First-principles data

DFT-PBE gives wurtzite GaSb [P6_3mc] (remark: doubtful) a bulk modulus K of 40 GPa. When GaSb (F-43m) is measured, the bulk modulus is 56 GPa (polycrystal, 298 K).

DFT-PBEsol predicts that B2 CaPd has a bulk modulus K of 63 GPa.